DFT results

## In3GaP4 [R3m], +2% axial strain in the [0001] direction
RPBE results
energy relative to the unstrained structure: 3.355 meV/atom
uniaxial stress σ (positive in tension): 2.067 GPa

## CsPbCl2Br perovskite [P4/mmm], biaxially strained by +2.4% in the (100) plane
PBEsol+D3(BJ) results
energy relative to the unstrained structure: 7.751 meV/atom
average in-plane normal stress (+ tensile, − compressive): 1.412 GPa

## cubic lanthanum aluminate, biaxially strained by +0.75% in the (001) plane
DFT (PBEsol) results
energy relative to the unstrained structure: 1.432 meV/atom
average in-plane normal stress (+ tensile, − compressive): 2.868 GPa

## Zr6Au2Cu [C2/m], shear strain of +2.4% between the [010] and [100] directions
SevenNet-0 (machine-learned potential) results
energy relative to the unstrained structure: 0.816 meV/atom
shear stress: 0.517 GPa

## skutterudite iridium triantimonide, -1.6% axial strain in the [111] direction
DFT (PBEsol) results
energy relative to the unstrained structure: 2.882 meV/atom
uniaxial stress σ (positive in tension): -2.281 GPa

## Cu3Te2 [P4mm], biaxially strained by +1.5% in the (001) plane
PET-OMat-S (machine-learned potential) results
energy relative to the unstrained structure: 2.327 meV/atom
average in-plane normal stress (+ tensile, − compressive): 1.212 GPa

## CoZnO2 [P3m1], biaxially strained by -3% in the (0001) plane
DFT-LDA results
remark: not the ground state; doubtful
energy relative to the unstrained structure: 13.67 meV/atom

## BiSbSe3, freestanding sheet, +1% uniaxial strain along the shortest lattice vector
DFT-LDA results
energy relative to the unstrained structure: 0.619 meV/atom
2D uniaxial stress σ (positive in tension): 0.665 N/m

## BaSrZr2O6 [P4/mmm], biaxially strained by +2% in the (001) plane
PET-MAD-S 1.6 (machine-learned potential) results
energy relative to the unstrained structure: 12.24 meV/atom
average in-plane normal stress (+ tensile, − compressive): 6.457 GPa

## SnGe2O6 [C2], biaxially strained by -1% in the (010) plane
MACE-MPA-0 (machine-learned potential) results
energy relative to the unstrained structure: 0.699 meV/atom
average in-plane normal stress (+ tensile, − compressive): -0.726 GPa

## beta-Si3N4 [P63/m], +1.6% biaxial strain in the (11-20) plane
DFT (PBEsol) results
energy relative to the unstrained structure: 7.653 meV/atom
average in-plane normal stress (+ tensile, − compressive): 7.224 GPa

## kappa-Fe3AlC [Pm-3m], -0.75% axial strain in the [001] direction
PET-OMat-S (machine-learned potential) results
energy relative to the unstrained structure: 0.799 meV/atom
uniaxial stress σ (positive in tension): -3.261 GPa

## Al4P3As [R3m], [11-20] axis strained by +1%, remaining dimensions unchanged
PET-OMAD-S+D3(BJ) (machine-learned potential) results
energy relative to the unstrained structure: 0.884 meV/atom
uniaxial stress σ (positive in tension): 1.399 GPa

## Y3Sc4GaN8 [Pmmm], +2% uniaxial strain along [100]
DFT (PBEsol) results
energy relative to the unstrained structure: 4.778 meV/atom
uniaxial stress σ (positive in tension): 6.152 GPa

## CuGe2N3 [Cmc21], biaxially strained by -0.8% in the (001) plane
PET-MAD-S 1.6 (machine-learned potential) results
energy relative to the unstrained structure: 1.672 meV/atom
average in-plane normal stress (+ tensile, − compressive): -2.972 GPa

## indium oxyfluoride [Fddd], biaxially strained by -0.75% in the (010) plane
DFT (PBE) results
energy relative to the unstrained structure: 1.403 meV/atom
average in-plane normal stress (+ tensile, − compressive): -1.415 GPa

## Cd3SeTe2 [I-4m2], biaxially strained by -1.6% in the (001) plane
MACE-MPA-0 (machine-learned potential) results
energy relative to the unstrained structure: 1.926 meV/atom
average in-plane normal stress (+ tensile, − compressive): -0.568 GPa

## Cs2KInI6 [Fm-3m], biaxially strained by +2.4% in the (001) plane
DFT (PBE) results
energy relative to the unstrained structure: 5.752 meV/atom
average in-plane normal stress (+ tensile, − compressive): 0.754 GPa

## In3Ga2AlN6 [P3m1], [11-20] axis strained by +3%, remaining dimensions unchanged
PET-OMat-S (machine-learned potential) results
energy relative to the unstrained structure: 8.739 meV/atom
uniaxial stress σ (positive in tension): 6.630 GPa

## C [Fd-3m], +1% biaxial strain in the (001) plane
PET-MAD-S 1.6 (machine-learned potential) results
energy relative to the unstrained structure: 3.604 meV/atom
average in-plane normal stress (+ tensile, − compressive): 10.32 GPa

## Ge3Si11 [R3m], +1% axial strain in the [0001] direction
SevenNet-l3i5 (machine-learned potential) results
energy relative to the unstrained structure: 0.832 meV/atom
uniaxial stress σ (positive in tension): 1.257 GPa

## Sn2GeSeTe2 [P-3m1], biaxially strained by +0.8% in the (0001) plane
BLYP results
remark: doubtful
energy relative to the unstrained structure: 0.819 meV/atom

## Bi2ZrWO8 [C2], biaxially strained by +2.4% in the (010) plane
MACE-MPA-0 (machine-learned potential) results
energy relative to the unstrained structure: 11.43 meV/atom
average in-plane normal stress (+ tensile, − compressive): 5.289 GPa

## MgZn4O5 [R3m], -2.25% biaxial strain in the (0001) plane, other dimensions held
DFT-LDA results
energy relative to the unstrained structure: 13.27 meV/atom
average in-plane normal stress (+ tensile, − compressive): -8.503 GPa